compound, space group, system, method, remark, result
ZrTiSn2S8, C2/m, "-3.6% biaxial strain in the (001) plane, other dimensions held", HSE03, -, calculated minimum direct energy gap 0.727 eV
NiAl2, P-3m1, -, r2SCAN+rVV10, -, calculated electronic band gap 0.0 eV
orthorhombic Ti₂ZrSi₂Ge, Cmmm, +1.5% axial strain in the [100] direction, PBE, -, average DOS within approximately ±0.2 eV of the Fermi level 0.566 states/eV per atom; strain energy per atom 1.431 meV per atom; uniaxial tensile stress (negative in compression) 2.054 GPa
tetragonal VTaSc₂O₈, I-4, +1.5% isotropic strain within the (001) plane, PBEsol, doubtful, orientationally averaged effective hole mass (harmonic average) 2.064 m_e
hexagonal VWS₂Se₂, P-6m2, -, PBE+D3(BJ), -, D_calc 6.921 g/cm³; average distance from each atom to its closest neighbor 2.440 Å; lattice parameter a 3.207 Å; c-axis lattice parameter 12.30 Å; average distance from the V site to its 6 nearest neighbors 2.461 Å
cubic SnNiAg₂, F-43m, fixed Cu₂NiSn cell, PBEsol, -, average distance from each atom to its closest neighbor 2.584 Å; average distance from the Ag site to its 8 nearest neighbors 2.584 Å
tetragonal SnPb₄Se₅, I4/mmm, -, PBEsol, -, lattice parameter a 4.293 Å; c-axis lattice parameter 30.36 Å; D_calc 7.968 g/cm³; average distance from each atom to its closest neighbor 3.015 Å
orthorhombic Fe₄KCsAs₄, Cmmm, -2.25% axial strain in the [100] direction, PBE, -, atomic volume 21 Å^3/atom
tetragonal AlIn₄PAs₄, I4mm, -, rSCAN, doubtful, average DOS within approximately ±0.2 eV of the Fermi level 0.426 states/eV per atom
cubic In₃AlP₄, P-43m, +2% axial strain in the [110] direction, PBEsol, -, orientationally averaged effective hole mass (harmonic average) 0.221 m_e; strain energy per atom 2.746 meV per atom; uniaxial tensile stress (negative in compression) 1.821 GPa
monoclinic NaPSe₂, C2/m, -, rSCAN, -, calculated electronic band gap 0.7 eV
rhombohedral SnZnO₃, R32, -, MACE-MPA-0 (machine-learned potential), -, lowest ω_opt(Γ) (< 0 if imaginary) 85.55 cm-1